When K2HfZrO6 (Cm) is calculated with r2SCAN+rVV10 (remark: doubtful: it includes the strain energy of another functional's geometry), the enthalpy of mixing ΔH_mix from the C2/m end members KHfO3 and KZrO3 is -0.161 meV per atom.